Calculated properties

[rev-vdW-DF2] Ba2TaS2Se2 (I4/mmm), (100) surface, 11.9 Å film: work function φ = 3.56 eV
[DFT (LDA)] BaMoO4 (P21/m), (100) surface, 13.8 Å film: E_vac − E_VBM = 6.46 eV
[DFT (r2SCAN)] Ni5Pd4CoFe (Cm, no. 8): theoretical density = 10.14 g/cm3, mean NN distance = 2.496 angstrom, lattice parameter a = 13.19 angstrom, b-axis lattice constant = 3.674 angstrom, unit-cell edge length c = 5.843 angstrom, cell angle beta (conventional cell) = 105.3 °
[hybrid DFT (HSE06)] stannite-type CdCu2GeTe4 (remark: doubtful): calculated maximum gap around the Fermi energy = 0.685 eV
[DFT (r2SCAN)] Zn6Co6Mg (C2/m, no. 12), point defect Au_Co (site 1 of 2), substitution level 1/12 (remark: doubtful: it includes the strain energy of another functional's geometry): substitutional energy = 0.15 eV
[DFT (r2SCAN)] Sr2In3Bi2 (C2/m), (100) surface, 11.2 Å film: N(E) within ~0.2 eV of E_F = 0.476 states/eV per atom
[PET-OMAD-S (machine-learned potential)] SrAg2GaSn (Imm2): Hill-averaged shear modulus G_H = 23.55 GPa, Hill Young's modulus E_H = 62.15 GPa, Poisson's ratio (Hill) = 0.320, isotropic aggregate V_P = 3.511 km s⁻¹, isotropic aggregate V_S = 1.808 km s⁻¹, θ_D from elastic constants = 213.0 K
[DFT (r2SCAN)] (010) CoRuTi2Si2 surface (Pmn21, no. 31), 12.2 Å thick film: N(E) within ~0.2 eV of E_F = 0.752 states/eV per atom
[DFT-PBEsol] GaCaI3 (C2/m, no. 12) (remark: doubtful): average electron effective mass = 0.43 m0
[HISS+SOC] NiBi4 (P4/nbm): N(E) within ~0.2 eV of E_F = 0.411 states/eV per atom
[hybrid DFT (HSE06)] Al4Mo11Nb (Amm2, no. 38): N(E) within ~0.4 eV of E_F = 0.326 states/eV per atom
[DFT-PBEsol] (10-11) Ag2CaLi2As2 surface (R-3m, no. 166), 3.7 Å thick film: N(E) within ~0.2 eV of E_F = 0.266 states/eV per atom
[PET-MAD-S 1.6 (machine-learned potential)] LaSc2Ga4 (Immm) (remark: without LO-TO splitting): ω_max(Γ) = 219 cm⁻¹
[DFT-PBEsol] AlGa2Ir3 (P4/mmm, no. 123) (remark: without LO-TO splitting): ω_max(Γ) = 378 cm⁻¹
[hybrid DFT (HSE06)] (101) Sn4Ag surface (P4/nbm, no. 125), 8.8 Å thick film: work function φ = 4.13 eV
[DFT (r2SCAN)] V2Sr2O7 (C2/m, no. 12), point defect Ti_V, substitution level 1/6: total magnetic moment per cell = 1 μ_B, maximum site-projected spin moment = 0.439 μ_B
[HSE12s] (100) Ge2Si surface (P2/m, no. 10), 10.3 Å slab, dangling bonds saturated with H: E_vac − E_VBM = 5.03 eV
[AM05] Ba3RhC3N3 (P63/m), Al substituting for C, 1 in 12 (remark: doubtful: the moment doesn't fit the electron count, so bands are partly filled on this k-mesh): total magnetic moment per cell = 0.640 μ_B, maximum site-projected spin moment = 0.013 μ_B
[PET-OMat-S (machine-learned potential)] (100) PdMnP surface (P4/nmm, no. 129), 9.1 Å thick film: surface energy σ = 1.33 J/m2
[PET-MAD-S 1.6 (machine-learned potential)] (100) Ir8Mo surface (I4/mmm, no. 139), 12.2 Å thick film: surface energy σ = 3.09 J/m2
[DFT (r2SCAN)] Mg3Y3PdAuCu (P3), neutral Au interstitial, 27-atom cell: N(E) within ~0.4 eV of E_F = 0.671 states/eV per atom
[DFT (LDA)] Sc6Se2S3 (C2/m, no. 12), point defect P_S (site 2 of 2), substitution level 1/9 (remark: doubtful: it includes the strain energy of another functional's geometry): substitutional energy = 0.84 eV
[DFT-PBEsol] ordered In0.5Ga0.5S0.25Te0.75 (R3m, no. 160) (remark: without LO-TO splitting): ω_max(Γ) = 152 cm⁻¹
[DFT (r2SCAN)] Mo4N3 (Imm2), O substituting for N (site 2 of 2), 6.67% O: lattice parameter a = 2.851 angstrom, b-axis lattice constant = 7.108 angstrom, unit-cell edge length c = 7.514 angstrom, average bond length at the dopant site (6 nearest neighbors) = 2.239 angstrom, atomic volume change ΔΩ/Ω_0 = 0.290 %
[PET-MAD-S 1.6 (machine-learned potential)] AlRhRuSi (F-43m, no. 216): Hill-averaged shear modulus G_H = 112.3 GPa, Hill Young's modulus E_H = 285.8 GPa, elastic modulus C11 = 367.6 GPa, elastic modulus C12 = 130.6 GPa, elastic modulus C44 = 108.3 GPa, Poisson's ratio (Hill) = 0.273
[DFT (LDA)] rock-salt NpP, point defect Ta_Np, substitution level 1/16: substitutional energy = -0.63 eV
[DFT (r2SCAN)] BiAg4Mg4Sb3 (I4mm, no. 107): theoretical density = 6.771 g/cm3, mean NN distance = 2.914 angstrom, lattice parameter a = 6.260 angstrom, unit-cell edge length c = 13.80 angstrom, average distance between Bi and its 9 nearest neighbours = 3.049 angstrom, average distance between Sb and its 9 nearest neighbours = 3.015 angstrom
[r2SCAN+rVV10] Sc2GeSe4 (R3m, no. 160), point defect Li_i^0, cell size N_atoms = 28: max. displacement of host atoms = 0.238 angstrom
[hybrid DFT (HSE06)] GaIn5As3Sb3 (Cm, no. 8), point defect V_As^0 (site 1 of 3), cell size N_atoms = 36: calculated maximum gap around the Fermi energy = 0.261 eV, calculated occupied-unoccupied gap = 0.000 eV
[DFT (r2SCAN)] AgSnBi (R-3m): E_form = 0.08 eV atom⁻¹
[r2SCAN+SOC] (100) BiHfMg surface (P4/nmm, no. 129), 6.5 Å thick film: surface energy σ = 1.11 J/m2
[DFT-PBEsol] CsPSSe2 (Immm): volume per atom = 31.8 Å³/atom